DFT results

tetragonal SiS2 (I-42d) was studied in r2SCAN, where its shear modulus equals 22 GPa and its Young's modulus equals 53 GPa.
Within r2SCAN, Zn8MgCa5O2N8 (R-3m, No. 166) is found to have a shear modulus of 86 GPa and a Young's modulus of 212 GPa.